Crystal, Symmetry, Functional, Remark, ΔEf [eV per atom]
AgGa2AsTe2, I-4m2, PBEsol, -, -0.22
Mg2TeF2, I4/mmm, MS2, doubtful: it includes the strain energy of another functional's geometry, -2.28
PtB, P-3m1, PBEsol, -, -0.21
PbSiC, Imm2, HSE06, -, 1.02
Pb2CGe, P-4m2, PBEsol, -, 1.00
SnLa2N, R-3m, PBEsol, -, -1.03
In3AlGaBAs6, Cm, r2SCAN+D3(BJ), -, -0.25
AgY2Li, P4/mmm, HSE06, -, -0.13
Rb2KPdCl6, I4/m, PET-MAD-S 1.6 (machine-learned potential), -, -1.60
Pt4VMnHf2, Cmmm, AM05, doubtful: it includes the strain energy of another functional's geometry, -0.70
TiTaSi2C4, P3m1, HSE06, -, -0.13
InMg7, Fm-3m, r2SCAN+D3(BJ)+SOC, -, -0.04
Hg2CdSTe2, C222, LDA, doubtful: it includes the strain energy of another functional's geometry, -0.16
MgCd2HgSe4, I-42m, LDA, -, -0.62
Sr4SeTe3, Cmmm, PET-OMat-S (machine-learned potential), -, -1.81
TaTiSi4, F222, r2SCAN+SOC, -, -0.49
SnSiSSe3, P3m1, RPA@r2SCAN, -, -0.44
Li2YSbTe2Se2, P2/m, PET-OMAD-S (machine-learned potential), -, -0.98
ReOs7, P-6m2, PET-OMAD-S (machine-learned potential), -, -0.03
Ca2PI, R3m, r2SCAN+D3(BJ), doubtful: it includes the strain energy of another functional's geometry, -1.70
Co3ScC, Pm-3m, GAM, -, 0.09
TiZrGe2O8, Immm, r²SCAN, -, -2.60
Li3Lu2ScTe6, P-31m, r²SCAN, -, -1.44
Zn3AuSc3Si2, P-62m, PBEsol, -, -0.72